DFT results

Task: estimate the PBE result for a sheet of ZrSnS₄.
Answer: CBM effective mass 0.38 m_e

Q: What does PBEsol give for Sn3GeSi2N8 in Imm2 (-1.6% biaxial strain in the (010) plane)?
A: The CBM effective mass is 0.21 m_e.

Q: What does LDA give for paraelectric LiNbO₃ (at 4.5 GPa)?
A: The CBM effective mass is 0.59 m_e.

Q: What does LDA give for cubic SrTiO₃ in Pm3̄m (on the lattice of SrZrO3)?
A: The CBM effective mass is 0.61 m_e.
Experiment gives SrTiO3 (phase not stated) an electron mass of 5.1 m_e (7.5e+19 carriers per cm³, 4.2 K, density-of-states, all ellipsoids, n-type hydrogen-reduced, magnetic susceptibility).